First-principles data

rev-vdW-DF2 predicts that atomic C adlayer on Si-terminated NbSi2(10-12) (slab area 1.53 × 10⁻¹⁴ cm² per cell) (remark: the surface itself rearranges; at best metastable in rev-vdW-DF2; lies above a mixture of thinner and denser layers in rev-vdW-DF2) has a work function at a coverage of 7.8 per nm² of 4.85 eV, an adsorbate Bader charge, averaged over the adlayer, at 7.8 adsorbates/nm² of -2.04 e, a work function at a coverage of 9.1 per nm² of 4.89 eV, an adsorbate Bader charge, averaged over the adlayer, at 9.1 adsorbates/nm² of -2.05 e, a work function at a coverage of 9.8 per nm² of 4.71 eV and an adsorbate Bader charge, averaged over the adlayer, at 9.8 adsorbates/nm² of -2.06 e.
rev-vdW-DF2 gives an acac overlayer on the (111) face of copper (0.9 nm² cell, acac: acetylacetonate) a work function at a coverage of 1.1 per nm² of 3.99 eV, an adsorbate Bader charge, averaged over the adlayer, at 1.1 adsorbates/nm² of -0.70 e, a work function at a coverage of 2.2 per nm² of 3.31 eV, an adsorbate Bader charge, averaged over the adlayer, at 2.2 adsorbates/nm² of -0.73 e, a work function at a coverage of 3.3 per nm² of 3.10 eV and an adsorbate Bader charge, averaged over the adlayer, at 3.3 adsorbates/nm² of -0.73 e.
rev-vdW-DF2//r2SCAN+rVV10 gives silver (100) surface, bare before adsorption, with 12.0 × 10¹⁴ Cl atoms/cm² adsorbed (periodic surface cell, 1.33 nm² in area) (remark: a rebuilt layer, which a real surface needn't reach; r2SCAN+rVV10 missed its lab check on level shifts) a Φ of 5.77 eV and a change in surface work function compared with the surface before modification of 1.24 eV.
rev-vdW-DF2 predicts that the NO adlayer on the Mo/N-terminated β-Mo2N(001) surface (slab area 1.08 × 10⁻¹⁴ cm² per cell) has a work function at a coverage of 5.6 per nm² of 5.45 eV, an adsorbate Bader charge, averaged over the adlayer, at 5.6 adsorbates/nm² of -1.33 e, a work function at a coverage of 10.2 per nm² of 6.29 eV, an adsorbate Bader charge, averaged over the adlayer, at 10.2 adsorbates/nm² of -0.62 e, a work function at a coverage of 11.1 per nm² of 6.47 eV and an adsorbate Bader charge, averaged over the adlayer, at 11.1 adsorbates/nm² of -0.40 e.
rev-vdW-DF2 predicts that CH3O(ads) on CoAl(110), mixed Al–Co termination (slab area 0.91 × 10⁻¹⁴ cm² per cell) (remark: the surface itself rearranges) has a work function at a coverage of 9.9 per nm² of 2.65 eV, an adsorbate Bader charge, averaged over the adlayer, at 9.9 adsorbates/nm² of -0.86 e, a work function at a coverage of 11.0 per nm² of 2.74 eV and an adsorbate Bader charge, averaged over the adlayer, at 11.0 adsorbates/nm² of -0.84 e.
rev-vdW-DF2 gives C6H6(ads) on TiN(100), mixed N–Ti termination (slab area 1.34 × 10⁻¹⁴ cm² per cell) a work function at a coverage of 3.0 per nm² of 2.78 eV, an adsorbate Bader charge, averaged over the adlayer, at 3.0 adsorbates/nm² of -0.06 e, a work function at a coverage of 4.5 per nm² of 2.67 eV and an adsorbate Bader charge, averaged over the adlayer, at 4.5 adsorbates/nm² of -0.03 e.
r2SCAN+rVV10 gives pseudomorphic Co on monolayer h-BN (3 atomic layers) a WF of 4.95 eV, a minimum interatomic distance between the first monolayer and substrate N of 2.16 Å, an average Bader charge of the first-layer atoms of 0.07 e, an absolute Hirshfeld spin moment per atom of the top layer of 1.81 Bohr magnetons and a top-layer d-band centroid relative to the Fermi energy of -1.58 eV.
rev-vdW-DF2 gives an adlayer of HCOO on Ir(211) (1.09 nm² cell) a work function at a coverage of 4.6 per nm² of 4.18 eV, an adsorbate Bader charge, averaged over the adlayer, at 4.6 adsorbates/nm² of -0.51 e, a work function at a coverage of 5.5 per nm² of 4.04 eV, an adsorbate Bader charge, averaged over the adlayer, at 5.5 adsorbates/nm² of -0.51 e, a work function at a coverage of 7.3 per nm² of 4.29 eV and an adsorbate Bader charge, averaged over the adlayer, at 7.3 adsorbates/nm² of -0.49 e.
r2SCAN+rVV10 gives individual Ni atom on free-standing graphene with a pore-6 defect (six atoms of one ring removed), its 6 edge atoms each decorated with a single H (adsorption site, 72-atom periodic sheet) an E_vac − EF on the atom's side of 3.85 eV.
r2SCAN gives a free-standing 1.76 nm thick (001) film of TaAs (#109) (12-atomic-layer slab, asymmetrically terminated, topmost layer Ta) (remark: this method missed its lab check on elements' work functions; magnetic here, unlike the bulk, perhaps spuriously) an average work function of the top and bottom surfaces of 4.67 eV.
PBEsol on rescaled r2SCAN geometries predicts that a free-standing 1.19 nm thick (101) film of MoSi2 (#139) (12 atomic layers, Si termination top and bottom, bulk-truncated d12(Si–Mo) = 0.99 Å) (remark: this method missed its lab check on elements' work functions) has a work function Φ of 5.04 eV.
r2SCAN+rVV10 predicts that a pseudomorphic Zr film on V(100) (1 ML film) (remark: the slab's magnetism may be an artefact) has a WF of 4.14 eV, a closest film–substrate contact to V, first film layer of 2.81 Å, an average Bader charge of the first-layer atoms of 0.17 e, an absolute Hirshfeld spin moment per atom of the top layer of 0.56 Bohr magnetons and a top-layer d-band centroid relative to the Fermi energy of 1.60 eV.
rev-vdW-DF2 predicts that an adlayer of NH2 on Co/Si-terminated CoSi(100) (1.17 nm² cell) has a work function at a coverage of 6.8 per nm² of 2.88 eV and an adsorbate Bader charge, averaged over the adlayer, at 6.8 adsorbates/nm² of -0.66 e.
PBEsol on rescaled r2SCAN geometries predicts that a free-standing 0.73 nm thick (010) film of TiSi (Pnma) (4 atomic layers) (remark: this method missed its lab check on elements' work functions) has a work function Φ of 4.02 eV.
rev-vdW-DF2 predicts that the CH3O* adlayer on Sc–Si-terminated ScSi(010) (axis lengths c < a < b) (slab area 1.16 × 10⁻¹⁴ cm² per cell) has a work function at a coverage of 0.9 per nm² of 2.93 eV, an adsorbate Bader charge, averaged over the adlayer, at 0.9 adsorbates/nm² of -0.77 e, a work function at a coverage of 2.6 per nm² of 2.92 eV and an adsorbate Bader charge, averaged over the adlayer, at 2.6 adsorbates/nm² of -0.75 e.
PBEsol on rescaled r2SCAN geometries predicts that a free-standing 0.59 nm thick (001) film of NbAs (I41md) (4 atomic layers, unlike faces with the top one Nb-terminated, with 8.3 F atoms/nm² adsorbed in an ordered layer on the top face) (remark: this method missed its lab check on elements' work functions) has an average work function of the top and bottom surfaces of 5.30 eV.
r2SCAN predicts that a free-standing 0.69 nm thick (111) film of Al (#225) (thickness of 3 atomic planes) (remark: this method missed its lab check on elements' work functions) has a work function Φ of 3.88 eV.
r2SCAN+rVV10 predicts that a pseudomorphic Co film on Rh(100) (1 ML film) has a WF of 4.27 eV, a minimum interatomic distance between the first monolayer and substrate Rh of 2.54 Å, an average Bader charge of the first-layer atoms of 0.24 e, an absolute Hirshfeld spin moment per atom of the top layer of 2.18 Bohr magnetons and a top-layer d-band centroid relative to the Fermi energy of -1.75 eV.
r2SCAN+rVV10 gives a pseudomorphic Au film on Rh(111) (3 atomic layers) (remark: the slab's magnetism may be an artefact) a WF of 5.53 eV, a minimum interatomic distance between the first monolayer and substrate Rh of 2.87 Å, an average Bader charge of the first-layer atoms of -0.04 e, an absolute Hirshfeld spin moment per atom of the top layer of 0.00 Bohr magnetons and a top-layer d-band centroid relative to the Fermi energy of -3.85 eV.
rev-vdW-DF2 predicts that Cl/δ-Ni2Si(100), Ni-terminated, axes b < a < c (slab area 1.05 × 10⁻¹⁴ cm² per cell) (remark: the surface itself rearranges) has a work function at a coverage of 9.6 per nm² of 5.83 eV and an adsorbate Bader charge, averaged over the adlayer, at 9.6 adsorbates/nm² of -0.53 e.
r2SCAN predicts that a free-standing 0.75 nm diameter [111] nanowire of PtAl (P213) (26 atoms per repeat, as Al13Pt13) (remark: this method missed its lab check on elements' work functions; partly reconstructed from the ideal cut) has a work function Φ of 4.48 eV.
r2SCAN predicts that a free-standing 1.52 nm diameter [110] nanowire of Au (#225) (30 atoms per period) (remark: this method missed its lab check on elements' work functions) has a work function Φ of 5.13 eV.
rev-vdW-DF2 gives (10-11)-oriented, nitrogen-terminated epsilon-phase TaN with an atomic carbon overlayer (slab area 1.12 × 10⁻¹⁴ cm² per cell) (remark: lies above a mixture of thinner and denser layers in rev-vdW-DF2) a work function at a coverage of 4.5 per nm² of 5.13 eV, an adsorbate Bader charge, averaged over the adlayer, at 4.5 adsorbates/nm² of -0.93 e, a work function at a coverage of 5.4 per nm² of 5.39 eV and an adsorbate Bader charge, averaged over the adlayer, at 5.4 adsorbates/nm² of -0.77 e.
r2SCAN+rVV10 gives a pseudomorphic Co film on Os(0001) (1 ML film) a WF of 4.52 eV, a minimum interatomic distance between the first monolayer and substrate Os of 2.53 Å, an average Bader charge of the first-layer atoms of 0.11 e, an absolute Hirshfeld spin moment per atom of the top layer of 1.91 Bohr magnetons and a top-layer d-band centroid relative to the Fermi energy of -1.65 eV.